Q: What does HSE06 give for Ba<sub>3</sub>Sb<sub>2</sub>O<sub>8</sub> (#166) (remark: the crystal is unstable)?
A: The −ΔE<sub>rxn</sub> for CO<sub>2</sub> uptake is 2.59 eV per molecule.